DFT results

Ti2GeO6 in P42/mnm was studied in LDA+U, where its calculated VBM–CBM gap equals 1.48 eV.
Zr2Si in I4/mcm, no. 140 was studied in DFT-PBEsol, where its density of states within about 0.4 eV of the Fermi energy equals 0.587 states/eV per atom.
Within HSE12, the (100) face of LaRu2GeSi in I4mm, no. 107 (4.2 Å film) (remark: doubtful: it includes the strain energy of another functional's geometry) is found to have a γ_surf of 2.12 J m⁻².
Within DFT-r2SCAN, a neutral Ti-site vacancy (site 3 of 3) in W3Ti5Si8 in Pmm2, no. 25 (32-atom cell, from the pure elements) is found to have a defect formation enthalpy ΔH_f of 2.67 eV.
Within GAM, a Zn atom occupying a Ga lattice site (next to 1 Ga, 1 S and 2 Te) in a sheet of ordered GaTe0.5S0.5 (1 in 16) is found to have a total spin moment m_s of the cell of 1 μB and a highest spin magnetic moment among all atomic sites of 0.127 μB.
Within DFT-HSE06, a neutral C vacancy (site 3 of 6) in ZrTaC2 in P3m1 (36-atom cell, from the pure elements) (remark: doubtful: it includes the strain energy of another functional's geometry) is found to have a defect formation enthalpy ΔH_f of 0.55 eV.
The (11-20) face of ZrNbAlC in P-6m2, no. 187 (7.9 Å film) was studied in DFT (LDA) (remark: doubtful: it includes the strain energy of another functional's geometry), where its γ_surf equals 2.61 J m⁻².
The (010) face of ordered InAs0.2Sb0.8 in Cm, no. 8 (9.1 Å film) was studied in MACE-MPA-0+D3(BJ) (machine-learned potential), where its γ_surf equals 0.57 J m⁻².
CdHg2Te3 in I-4m2, no. 119 was studied in Stillinger-Weber (force field), where its volume equals 33.8 Å³ per atom.
Within r²SCAN+SOC, a free-standing 2D crystal of Zr2TaS6 is found to have a WF of 5.26 eV.
Within DFT-PBEsol, NaCl-type SnAs is found to have a calculated VBM–CBM gap of 0.00 eV.
The (110) surface of TiMo3 in Fm-3m (4.4 Å film) was studied in PET-OMAD-S (machine-learned potential), where its γ_surf equals 2.66 J m⁻².
Within DFT-PBEsol, the (111) surface of Ba2MgH6 in Fm-3m (9.2 Å film) is found to have an ionization potential of 3.81 eV.
A Ti atom occupying a Sn lattice site in Zr3SnN in Cmcm, no. 63 (1 in 6) was studied in DFT-r2SCAN, where its unit cell dimension a equals 3.385 Å, its lattice constant b equals 11.96 Å, its lattice parameter c equals 9.063 Å, its average of the 8 shortest interatomic distances from the doping site equals 2.963 Å and its relative variation of the volume per atom equals -0.206 %.
Experiment gives HFeO2 (α (goethite), Pnma) an ordered moment of 4 μB (for Fe). Within revPBE0, HFeO2 in P1, no. 1 is found to have a calculated largest energy gap near the Fermi level of 4.125 eV, a calculated E_LUMO − E_HOMO of 4.125 eV and a highest spin magnetic moment among all atomic sites of 4.194 μB.
Within DFT-HSE06, AuSn2 in C2/c is found to have a density of states within about 0.2 eV of the Fermi energy of 0.368 states/eV per atom.
Ir2Co3 in I4/mmm, no. 139 was studied in DFT (LDA), where its magnetization M equals 0.86 μ_B/atom.
Within MACE-MPA-0 (machine-learned potential), Ba2AuP in R-3m, no. 166 is found to have a volume of 37.6 Å³ per atom.
Within DFT-r2SCAN, a Hf atom occupying a Sc lattice site in Sc2Pt3Al in R-3m, no. 166 (25% Hf) is found to have a density of states within about 0.4 eV of the Fermi energy of 0.525 states/eV per atom.
Within DFT-r2SCAN, Fe2CoPd9 in P4/mmm is found to have a unit cell dimension a of 3.849 Å and a lattice parameter c of 11.62 Å.
The (11-20) face of SrPtAs in P-6m2, no. 187 (6.4 Å film) was studied in DFT-PBEsol, where its γ_surf equals 1.08 J m⁻².
The (001) face of In2BiTe in Cmcm, no. 63 (12.3 Å film) was studied in DFT-HSE06 (remark: doubtful: it includes the strain energy of another functional's geometry), where its γ_surf equals 0.12 J m⁻².
The (010) face of FeCr2Se4 in C2/m, no. 12 (9.0 Å film) was studied in HSE12, where its calculated VBM–CBM gap equals 0.85 eV.
Within EV93, the (11-20) face of AcScTeO6 in P312, no. 149 (10.7 Å film) is found to have an ionization potential of 6.10 eV.